DFT results

## interstitial O in an amorphous Al2O3 stack with W(110) electrodes on both sides and 6.2 extra O per nm², electrode side of interface 1, 3.3 Å from the interface, 8.8×10¹³ /cm²
r2SCAN results
remark: one site in one model
length of the O atom's shortest bond, to W: 1.95 Å
Bader charge of the O atom: -1.32 e